Computed values

| Formula | Symmetry | System | Theory | Remark | Result |
|---|---|---|---|---|---|
| 4H-SiC | P63mc | interstitial C next to interstitial O, 4H polytype, charge 0, on the C site with 4 Si at 1.88 to 1.90 Å, atom: O with 1 C at 1.48 Å and 2 Si at 1.66 to 1.74 Å, part of the defect | r2SCAN ΔSCF | such values missed their lab check | core-level O 1s binding-energy shift (relative to O on C's site at charge +2) -1.03 eV; initial-state part of the O 1s shift (relative to O on C's site at charge +2) -1.81 eV; final-state (screening) part of the O 1s shift (relative to O on C's site at charge +2) 0.78 eV |
| HfO2 on Al2O3 (both amorphous) | - | O atom (bonded to 3 Hf at 2.06 to 2.22 Å; 3.3 Å from the defect's centre; 2.6 Å into the amorphous HfO2 from the interface) at an O vacancy (charge +2; 0.3 Å into the amorphous Al2O3 from the interface) in a stack | PBEsol ΔSCF on HSE06 geometries | atoms' shifts narrowly missed their lab check; one small model of the interface; includes a wider rearrangement of the stack; atoms move off their sites; the defect has rebonded away from its first site; not converged with the cell's size | core-level O 1s binding-energy shift (relative to the same atom without the defect) 1.15 eV; initial-state part of the O 1s shift (relative to the same atom without the defect) 1.14 eV |
| a-InGaZnO4 | - | O atom (neighbours Ga at 1.81 Å (which has 4 O), Zn at 1.97 Å (4 O), In at 2.08 Å (6 O)), defect-free, quenched sample 6 | LAK ΔSCF on r2SCAN geometries | not checked against measurements; a learned potential made the glass | core-level O 1s binding-energy shift (relative to its element's mean in the defect-free film) -0.14 eV |
| amorphous indium gallium zinc oxide with an atomic ratio of In:Ga:Zn = 5:1:3 | - | O atom (neighbours Zn at 1.94 Å (which has 4 O), In at 2.16 Å (6 O), In at 2.17 Å (6 O), In at 2.23 Å (6 O)), defect-free, quenched sample 4 | r2SCAN ΔSCF | not checked against measurements; a learned potential made the glass | core-level O 1s binding-energy shift (relative to its element's mean in the defect-free film) 0.06 eV |
| hydroxylated α-Al2O3(0001) (15.3 bridging OH/nm²) | - | O atom (in C3H9HfO3; bonded to C and Hf; accepting an H bond from O; one of 3 alike) of the adsorbed product of the step O-H* + Hf(OMe)4 → O-Hf(OMe)3* + MeOH, coverage 0.73 per nm² | r2SCAN ΔSCF on r2SCAN+rVV10 geometries | not checked against measurements; the product may have lower forms | core-level O 1s binding-energy shift (relative to O bonded to C and Hf in gaseous Hf(OMe)4) -1.81 eV; initial-state part of the O 1s shift (relative to O bonded to C and Hf in gaseous Hf(OMe)4) -0.95 eV; final-state (screening) part of the O 1s shift (relative to O bonded to C and Hf in gaseous Hf(OMe)4) -0.86 eV |
| hydroxylated hexagonal La2O3(0001) surface at a coverage of 10.0 OH nm⁻² | - | surface O atom (bonded to 4 La; 3.4 Å below the adsorbate-free surface's top heavy atom) beside the adsorbed product of the step O-H* + MoO2Cl2 → O-MoO2Cl* + HCl, coverage 0.83 per nm² | HSE06 ΔSCF on r2SCAN+rVV10 geometries | its lab check passed, but had no case like this; one of several forms of this termination; the surface is metastable, as it has a lower form; the substrate's O line converged slowly; the product may have lower forms; a little less sure, as it converged slowly | core-level O 1s binding-energy shift (relative to the substrate's own line) -0.60 eV |
| amorphous GaZnO_x (Ga/Zn = 1/2) | - | O atom (neighbours Ga at 1.81 Å (which has 4 O), Zn at 1.93 Å (4 O), Zn at 1.95 Å (4 O); 3.37 Å from the defect) at an O vacancy holding one H (charge -1; as H on metal; the missing O was bonded to 2 Ga and 1 Zn; nearest metals Zn at 1.6 Å, Ga at 1.8 Å, Zn at 3.0 Å, Ga at 3.2 Å and Zn at 3.3 Å) | r2SCAN ΔSCF | not checked against measurements; a learned potential made the glass; metals trap two of the electrons, and in HSE06 such forms are almost never as stable as charge +1; without the cell's charged background, about 0.2 eV higher per unit of positive charge | core-level O 1s binding-energy shift (relative to its element's mean in the defect-free film) 0.20 eV |
| monoclinic ZrO2 | - | Cl-for-O substitution neighboring a Ge-for-Zr substitution, charge +1, on the O site with 3 Zr at 2.05 to 2.16 Å, atom: O with 1 Ge at 1.83 Å and 3 Zr at 2.13 to 2.30 Å, 1.8 Å from the defect | HSE06 ΔSCF on r2SCAN geometries | such values missed their lab check | core-level O 1s binding-energy shift (relative to the same site in the perfect crystal) 0.97 eV; core-level O 1s binding-energy shift (relative to the mean over O's sites in the perfect crystal) 1.22 eV |
| SiO2 on the polar faces of 4H-SiC | - | O atom (bonded to 1 H at 0.97 Å and 1 Si at 1.65 Å with an angle of 112°; bonded to the added H; 3.1 Å into the amorphous SiO2 from the interface at the Si face (0001) of 4H-SiC) at interstitial H (charge +1; 3.8 Å into the amorphous SiO2 from the interface at the Si face (0001) of 4H-SiC) in a stack | r2SCAN ΔSCF on HSE06 geometries | atoms' shifts narrowly missed their lab check; one small model of the interface; a bond of the stack has broken | core-level O 1s binding-energy shift (relative to the mean line inside the amorphous SiO2 without the defect) 1.53 eV |
| amorphous indium gallium zinc oxide with an atomic ratio of In:Ga:Zn = 2:1:1 | - | O atom (neighbours Ga at 1.85 Å (which has 4 O), Zn at 1.99 Å (4 O), In at 2.07 Å (4 O); 2.1 Å from the defect) at an O vacancy (charge +2; the missing O was bonded to 2 In and 1 Zn; nearest metals In at 2.5 Å, In at 2.5 Å, Zn at 2.6 Å, Ga at 2.7 Å and Ga at 3.4 Å) | LAK ΔSCF on r2SCAN geometries | not checked against measurements; a learned potential made the glass; without the cell's charged background, about 0.2 eV higher per unit of positive charge | core-level O 1s binding-energy shift (relative to its element's mean in the defect-free film) 0.68 eV |
| amorphous In-Ga-Zn oxide (In:Ga:Zn = 4:2:3) | - | O atom (of those within 4 Å) whose 1s level changes most at interstitial H (charge -1) | LAK ΔSCF on r2SCAN geometries | not checked against measurements; a learned potential made the glass; without the cell's charged background, about 0.2 eV higher per unit of positive charge; some sites include a lasting rearrangement of the glass; most sites probably have a lower form | core-level O 1s binding-energy shift (relative to its element's mean in the defect-free film, mean over 23 sites) -0.32 eV; core-level O 1s binding-energy shift (relative to its element's mean in the defect-free film, lowest of 23 sites) -0.94 eV; core-level O 1s binding-energy shift (relative to its element's mean in the defect-free film, highest of 23 sites) 0.61 eV |
| amorphous SiO2 between Ru(0001) electrodes with 1.1 more O per nm² | - | O atom (bonded to 2 Si at 1.59 to 1.62 Å with an angle of 161°; 5.0 Å into the amorphous SiO2 from the electrode's outer plane) in a stack | LAK ΔSCF on r2SCAN geometries | atoms' shifts narrowly missed their lab check; one small model of the interface; the shift's zero is unsure by a few tenths of an eV | core-level O 1s binding-energy shift (relative to the mean line 3 to 5.5 Å from the metal in the amorphous SiO2) 0.66 eV |